Computed values

Compound & Case & Functional & Remark & Result \\
\hline
glassy ZnSnO$_{3}$ & reaction Zn-O + HF → Zn-F + H-O of one molecule with one Zn-O bond, attack on Zn in one ZnO4 unit, breaking a representative 1.93 Å bond to O with 3 Zn and 1 Sn neighbors at 110°, 119° and 126° to that bond & r²SCAN+rVV10 & a learned potential made the glass; other bonds change too; the molecule falls apart with no barrier; the attacked bond doesn't fully break & ZPE correction to the reaction energy (from the gas-phase molecule and pristine glass) 0.13 eV \\
Re(0001) clean surface & reaction WF6 → WF5* + F* (dissociative adsorption), 1.05 nm² supercell & r²SCAN+rVV10 & - & ΔZPE of reaction (separated reactants → product) -0.02 eV \\
amorphous InGaZnO4 & reaction In-O + H2 → In-H + H-O of one molecule with one In-O bond, at one 2.18 Å bond picked as typical, with the attacked In bonded to 5 O, and the leaving O to 1 Ga, 1 Zn and 1 In at angles of 114° and 126° to the bond & r²SCAN+rVV10 & a learned potential made the glass; other bonds change too; reducing the cations instead may be far more favourable & ZPE correction to the reaction energy (from the gas-phase molecule and pristine glass) 0.20 eV \\
glassy Hf$_{2}$Si$_{2}$O$_{5}$N$_{2}$ & reaction Hf-N + HCl → Hf-Cl + H-N of one molecule with one Hf-N bond, for one representative 2.41 Å Hf–N bond, attacked Hf coordinated by 5 O and 3 N, leaving N by 2 Si and 2 Hf, at 90°, 97° and 129° to the breaking bond & r²SCAN+rVV10 & a learned potential made the glass; other bonds change too; the molecule falls apart with no barrier; the attacked bond doesn't fully break & ZPE correction to the reaction energy (from the gas-phase molecule and pristine glass) 0.17 eV \\
amorphous HfSiO4 & reaction Si-O + H2S → Si-SH + H-O of one molecule with one Si-O bond, at one 1.66 Å bond picked as typical, with the attacked Si bonded to 4 O, and the leaving O to 1 Si and 2 Hf at angles of 100° and 101° to the bond & r²SCAN+rVV10 & a learned potential made the glass; other bonds change too & ZPE correction to the reaction energy (from the gas-phase molecule and pristine glass) 0.16 eV \\
hydroxylated bixbyite Y2O3(111), with 3.1 bridging OH per nm² & etch step *Y + *OH + HF(g) + NH3(g) → *Y-F + H2O(g) + NH3(g) (HF turning OH into H2O, with NH3 as the proton's relay), 1.94 nm² cell & r²SCAN+rVV10 & - & zero-point vibrational energy correction to the overall reaction energy, separated reactants to separated products 0.02 eV \\
(110) surface of MgF$_{2}$ & ligand transfer F* + AlCl3 → Cl* + AlFCl2, which hands Cl to a top Mg atom (originally bonded to 5 F), 1.58 nm² supercell & r²SCAN+rVV10 & the ligand ends on another atom & zero-point vibrational energy correction to the overall reaction energy, separated reactants to separated products 0.00 eV \\
otherwise adsorbate-free AlN(10-10) & reaction Cl* + H* → HCl(g) (recombinative desorption) at two top atoms that face each other across a trough (Al-Cl and N-H), cell area 1.23 nm² & r²SCAN+rVV10 & - & ZPVE correction to the reaction energy to the separated products -0.14 eV \\
single-silanol-terminated (101) surface of α-cristobalite SiO$_{2}$ with a hydroxyl density of 4.9 nm⁻² & etch step (*CH2)SiF3 + HF(g) + NH3(g) → *CH3 + NH3(g) + SiF4(g) (HF breaking the last Si-C back bond, with NH3 as the proton's relay), cell area 1.63 nm² & r²SCAN+rVV10 & - & zero-point contribution to ΔE$_{rxn}$ from separated reactants to separated products 0.07 eV \\
RuAl(110) with 4.0 F per square nanometre adsorbed on its terrace & etch step *RuF4 + *F → RuF5(g) (the Ru is an adatom, and takes F from the terrace), 1.00 nm² supercell & r²SCAN+rVV10 & r2SCAN+rVV10's magnetism here may be an artefact; the open-shell product is less sure & ΔE$_{ZPE}$ for the reaction to the separated products -0.01 eV \\
hydroxylated hexagonal-phase La$_{2}$O$_{3}$ (0001) (OH coverage = 10.0 nm⁻²) & reaction OH* + H2S → SH* + H2O (surface group's replacement), 1.20 nm² supercell & r²SCAN+rVV10 & the product isn't quite the equation's & zero-point vibrational energy (ZPVE) correction to the reaction energy between separated reactants and separated products 0.06 eV \\
clean GaN(10-10), with one Si atom in the nearest like top site that isn't bonded to the site & reaction Ga(CH3)3(g) → Ga(CH3)2* + CH3* (dissociative adsorption; Ga(CH3)2 goes to the N atom and CH3 to the Ga atom) at two bonded surface atoms (bare Ga and bare N), 1.32 nm² cell & r²SCAN+rVV10 & - & ΔZPE of reaction (separated reactants → product) 0.07 eV \\
Si(110) with H termination away from the reaction site & reaction SnCl4(g) → SnCl3* + Cl* (dissociative adsorption) at two top atoms that face each other across a trough (bare Si and bare Si), 1.25 nm² supercell & r²SCAN+rVV10 & - & ΔZPE of reaction (separated reactants → product) 0.04 eV \\
β-Si3N4(0001) with 6.0 NH2 and 6.0 NH per nm² & etch step (*N)2(*NH)HfF + HCl(g) → (*N)2HfClF···*NH2 (HCl adding across the Hf-N back bond (to *NH); Hf in place of the reacting Si atom; the site also has a dative bond to *NH), 1.50 nm² cell & r²SCAN+rVV10 & - & ΔZPE of reaction, from isolated reactants to product 0.19 eV \\
bare (110) facet of GaP & etch step *PH + HBr(g) → Br (on 1 Ga) + *PH-H (HBr splitting its H-Br bond; once the site has reacted with 1 HBr), 1.25 nm² supercell & r²SCAN+rVV10 & - & ΔZPE of reaction (separated reactants → product) 0.08 eV \\
bare tetragonal W2N(001), of the β-Mo2N type & etch step CCl4(g) → C (on 5 W) + 4 Cl (each on 2 W) (CCl4 breaking its C-Cl bond), 1.46 nm² supercell & r²SCAN+rVV10 & the surface is metastable, as it has a lower form & ΔZPE of reaction (separated reactants → product) -0.01 eV \\
a-Si$_{2}$N$_{2}$O with coverages of 1.7 nm⁻² for NH$_{2}$, 3.4 nm⁻² for OH and 3.4 nm⁻² for NH & etch step (*N)(*O)2Si(OH) + H2O(g) + H2O(g) → (*N)(*O)Si(OH)2 + *OH + H2O(g) (H2O breaking the Si-O back bond, with a second H2O as the proton's relay), Si site with initial Si-O bond lengths of 1.62, 1.63 and 1.63 Å and Si-N of 1.71 Å, cleavage of the 1.63 Å bond, 1.18 nm² surface cell & r²SCAN+rVV10 & its edge-sharing tetrahedra may be unusually reactive; one patch of a glass that a learned potential made; one site of one small amorphous model; the surface is metastable, as it has a lower form & zero-point contribution to ΔE$_{rxn}$ from separated reactants to separated products 0.11 eV \\
glassy SrTiO$_{3}$ & reaction Ti-O + HF → Ti-F + H-O of one molecule with one Ti-O bond, at one 1.8 Å bond picked as typical, with the attacked Ti bonded to 4 O, and the leaving O to 1 Ti and 4 Sr at angles of 83°, 86°, 106° and 120° to the bond & r²SCAN+rVV10 & a learned potential made the glass; other bonds change too; the molecule falls apart with no barrier; the attacked bond doesn't fully break & ZPE correction to the reaction energy (from the gas-phase molecule and pristine glass) 0.11 eV \\
otherwise clean Ge(001)-2×1, strained by −3.0% in its plane & reaction SiH2Cl* → SiH2* + Cl* (decomposition of an adsorbed fragment; the group's Cl moves to a surface Ge atom that is three or more bonds from its site, and its Si atom bonds to a surface Ge atom that is two bonds from its site) at the two atoms of one dimer (Ge-SiH2Cl and Ge-Cl), 2.41 nm² cell & r²SCAN+rVV10 & a state with two lone dangling bonds may have a lower, spin-polarized form; other bonds change too; the reference surface relaxed to a lower form & zero-point energy correction to the reaction energy -0.01 eV \\
α-Al$_{2}$O$_{3}$(0001) hydroxylated to 5.1 terminal OH and 5.1 bridging OH per nm² & etch step *Al + *OH + HBr(g) → *Al-Br + H2O(g) (HBr turning OH into H2O), cell area 1.37 nm² & r²SCAN+rVV10 & other bonds change too & zero-point contribution to ΔE$_{rxn}$ from separated reactants to separated products 0.06 eV \\
otherwise H-passivated Si(001)-2×1 surface & reaction I* + H* → HI(g) (recombinative desorption) at the two atoms of one dimer (Si-I and Ge-H), 2.36 nm² supercell & r²SCAN+rVV10 & - & ZPE contribution to the reaction energy, taken to the separated products -0.09 eV \\
glassy Al$_{2}$SiO$_{5}$ & reaction Al-O + HBr → Al-Br + H-O of one molecule with one Al-O bond, single typical site: bond length 1.75 Å, Al under attack with 4 O neighbors, departing O with 3 Al neighbors and angles to the bond of 93° and 146° & r²SCAN+rVV10 & a learned potential made the glass; other bonds change too; the molecule splits at another bond first & ZPE correction to the reaction energy (from the gas-phase molecule and pristine glass) 0.19 eV \\
amorphous HfO$_{2}$ surface with an OH density of 6.7 nm⁻² & etch step *Hf + *OH + HCl(g) → *Hf-Cl + H2O(g) (HCl turning OH into H2O), 1.19 nm² supercell & r²SCAN+rVV10 & one patch of a glass that a learned potential made & zero-point vibrational energy correction to the overall reaction energy, separated reactants to separated products 0.06 eV \\
Ru(10-10) with a terrace O coverage of 9.8 nm⁻² & etch step *RuO + *O → RuO2(g) (the Ru is an adatom, and takes O from the terrace), 0.92 nm² supercell & r²SCAN+rVV10 & a structure isn't fully relaxed; another form of the site takes a further ligand with no barrier; its electronic state is in doubt; r2SCAN+rVV10's magnetism here may be an artefact; the open-shell product is less sure & ΔE$_{ZPE}$ for the reaction to the separated products -0.05 eV \\